Within DD-PBE0, interstitial O in amorphous InGaZnO4 of low density (5.24 g/cm³) (at a site where it rests at charge 0 as a peroxide ion, with O bonded to Ga at 1.99 Å, In at 2.21 Å, and O bonded to Zn at 2.07 Å, In at 2.25 Å, Zn at 2.29 Å) (remark: a learned potential made the glass; not checked against measurements, and a related check on crystals missed; a single hole may be bound too weakly; one site in one model; a lower form of another sort isn't counted) is found to have a (0/−) CTL below the CBM of 0.82 eV and a (0/−) CTL above the VBM of 2.91 eV.
Within transition-state theory on r2SCAN+rVV10, the reaction [C2H3O2]* + Hf(NMe2)4 → NMe2* + [C2H3O2]Hf(NMe2)3 (Hf(NMe2)4 = tetrakis(dimethylamido)hafnium) at a full inhibitor layer of acetic acid (bound by AcOH + OH* → C2H3O2* + H2O; 3.4 per nm²), less one molecule per cell, on amorphous SiO2 with 4.1 OH per nm² (1.45 nm² cell, gas at 10 Pa) (remark: not checked against measurements; an unconfirmed saddle; one patch of a glass that a learned potential made; the slab has a lower form; with estimated vibrations) is found to have a log10 of the net rate per site in s⁻¹ at 150 °C, ignoring competing reactions of 0.3, a log10 of the net rate per site in s⁻¹ at 250 °C, ignoring competing reactions of -0.8 and a log10 of the net rate per site in s⁻¹ at 350 °C, ignoring competing reactions of -1.5.